Compound  System  Theory  Remark  Quadrupole coupling C_Q of ¹¹⁵In [MHz]  Field-gradient asymmetry η
a-InGaZnO (In:Ga:Zn = 3:1:1)  In atom (with a share of the trapped electrons; neighbours O at 2.09, 2.10 and 2.11 Å; nearest metal In at 2.74 Å; 2.12 Å from the defect) at an O vacancy (charge 0; the missing O was bonded to 3 In and 1 Zn; nearest metals In at 1.8 Å, In at 2.1 Å, Zn at 2.4 Å, In at 2.4 Å and Ga at 2.9 Å)  DFT-r2SCAN  such values missed their lab check, which had only other elements; a learned potential made the glass  252  0.36
amorphous In2O3  In atom (bonded to 5 O; 3.08 Å from the defect) at interstitial H (charge -1; as H on metal; nearest metals In at 1.8 Å, In at 2.0 Å, In at 2.9 Å, In at 3.1 Å and In at 3.1 Å)  DFT-r2SCAN  such values missed their lab check, which had only other elements; a learned potential made the glass; usually not the lowest form at this charge; includes a lasting rearrangement of the glass  275  0.71